DFT results

PBEsol run on Nb9Fe2Ru (C2/m), +2% biaxial strain in the (001) plane finished: lowest optical phonon frequency at Γ (imaginary shown as negative) = 103.0 cm⁻¹
PBEsol run on Zn2Ga2O5 (R3m, no. 160) finished: bulk modulus K = 175 GPa
PBEsol run on LuIr (P6_3/mmc, no. 194) finished: single-crystal elastic constant C13 = 120.2 GPa, single-crystal elastic constant C33 = 237.2 GPa, single-crystal elastic constant C44 = 53.60 GPa, Poisson's ratio (Voigt–Reuss–Hill average) = 0.344, longitudinal wave speed cL in a polycrystal = 3.597 km s⁻¹, transverse sound velocity vt of the polycrystalline aggregate = 1.753 km s⁻¹
r2SCAN run on LiIn3Sb2Te2 (P-4m2, no. 115) finished: reciprocal of the direction-averaged inverse hole effective mass = 0.166 m₀
TM run on AuSnSb2 (Cmmm) finished: heat of formation = -0.04 eV/atom
r2SCAN run on WSi2C3 (P3m1) finished: heat of formation = 0.06 eV/atom
HSE06 run on Sc6Pd3LiAg2 (Immm, no. 71) finished: V/N = 18.9 Å³ per atom
r²SCAN+rVV10 run on AuC2N3 (Cmcm, no. 63), (001) in-plane biaxial strain of +2.4%, no out-of-plane cell relaxation finished: total energy per atom referenced to zero strain = 1.992 meV atom⁻¹, avg. in-plane stress (+ = tension) = 0.907 GPa
r2SCAN run on LaGaSe2 (P2_1, no. 4), external pressure of 4 GPa finished: lowest optical phonon frequency at Γ (imaginary shown as negative) = 56.14 cm⁻¹
DD-PBE0 run on NaBaScWO6 (F-43m) finished: theoretical direct band gap = 3.967 eV
PET-MAD-S 1.6 (machine-learned potential) run on PtRh2Cu (Cmmm, no. 65) finished: bulk modulus K = 222 GPa
PBEsol+DMFT run on Lu2Mn3NiGe4 (C222) finished: theoretical band gap Eg = 0.00 eV
PBEsol run on LiFeBr4 (I-4, no. 82) finished: V/N = 30.5 Å³ per atom
EV93 run on AgIn5S4Se4 (P-42m, no. 111) finished: theoretical direct band gap = 1.013 eV
MS0 run on Sn2PbSi (C2, no. 5) finished: density of states N(E) averaged over approximately EF ± 0.2 eV = 0.053 states/eV per atom
N12 run on AgCuHgGeSe4 (I-4, no. 82), (100) in-plane biaxial strain of +1%, no out-of-plane cell relaxation finished: total energy per atom referenced to zero strain = 1.404 meV atom⁻¹, avg. in-plane stress (+ = tension) = 1.105 GPa